First-principles data

* wurtzite AlN (P6₃mc, #186), As-on-N substitution (AsN), charge state +1, 1 unpaired electron: r2SCAN + T-matrix (remark: not checked against measurements; the defect's scattering is probably a little low; a charged defect's resonance can depend on the cell's size; leaves out scattering by the defect's spin or reorientation) lowest phonon scattering resonance frequency (sharp or broad) from phase-shift analysis 3.5 THz
* cubic BAs (F4̄3m, #216), interstitial Fe atom (Feᵢ), charge state +1, 3 unpaired electrons: r2SCAN + T-matrix (remark: not checked against measurements; leaves out scattering by the defect's spin or reorientation; rough, as its electronic state depends on the k-points) lowest phonon scattering resonance frequency (sharp or broad) from phase-shift analysis 4.2 THz
* alpha-Al₂O₃, Ag-on-Al substitution (AgAl), defect charge -2, Ag relaxes away from the ideal site: r2SCAN + T-matrix (remark: not checked against measurements; the defect's scattering is probably a little low; a charged defect's resonance can depend on the cell's size) lowest phonon scattering resonance frequency (sharp or broad) from phase-shift analysis 2.7 THz
* MgO (Fm3̄m, #225), In-on-Mg substitution (InMg), charge state +1: PBEsol (partly with r2SCAN force constants) + T-matrix (remark: not checked against measurements; the defect's scattering is probably a little low; a charged defect's resonance can depend on the cell's size) lowest phonon scattering resonance frequency (sharp or broad) from phase-shift analysis 4.9 THz